With harmonic transition-state theory on optB88-vdW//rev-vdW-DF2, we obtain for H atom transfer from adsorbed CH2NH2 to the Al-terminated θ-CuAl2(001) surface, leaving CHNH2* (remark: the same calculation in rev-vdW-DF2 missed its lab check on barriers) a log₁₀ of the forward rate constant k_f (s⁻¹) at 200 °C of -1.4, a log₁₀ of the forward rate constant k_f (s⁻¹) at 300 °C of 1.1, a log₁₀ of the forward rate constant k_f (s⁻¹) at 400 °C of 2.9 and a log10 of the reverse rate coefficient in s⁻¹ per surface site at 300 °C, for unit coverages of the reacting species of -0.8. Calculations on the reaction SiBr3Cl* → SiBr3* + Cl* on Si-terminated TiSi(210) (axes b < c < a) with harmonic transition-state theory on RPBE//rev-vdW-DF2 (remark: the path may rise further; only an estimate, as no saddle converged; the reactant is unbound in this method, so this means little) yield a log₁₀ of the forward rate constant k_f (s⁻¹) at 200 °C of 8.8, a log₁₀ of the forward rate constant k_f (s⁻¹) at 300 °C of 9.4 and a log₁₀ of the forward rate constant k_f (s⁻¹) at 400 °C of 9.8. Calculations on the surface reaction COOH_ads → CO2_ads + H_ads on single-crystal Cu(111) with harmonic transition-state theory on rev-vdW-DF2 (remark: this method missed its lab check on barriers) yield a log₁₀ of the forward rate constant k_f (s⁻¹) at 200 °C of 2.5, a log₁₀ of the forward rate constant k_f (s⁻¹) at 300 °C of 4.4, a log₁₀ of the forward rate constant k_f (s⁻¹) at 400 °C of 5.8 and a log10 of the reverse rate coefficient in s⁻¹ per surface site at 300 °C, for unit coverages of the reacting species of -2.7. Calculations on the bond-breaking step C2H2* → CHC* + H* on oxygen-precovered molybdenum (110), 10.7 O nm⁻² (lateral cell area: 1.12 nm²) with harmonic transition-state theory on rev-vdW-DF2 (remark: this method missed its lab check on clean surfaces' barriers; the layer has a lower arrangement that the search missed; the layer rearranges into a higher form than its reference, and a lower one may exist) yield a log₁₀ of the forward rate constant k_f (s⁻¹) at 200 °C of -1.4, a log₁₀ of the forward rate constant k_f (s⁻¹) at 300 °C of 1.2 and a log₁₀ of the forward rate constant k_f (s⁻¹) at 400 °C of 3.0.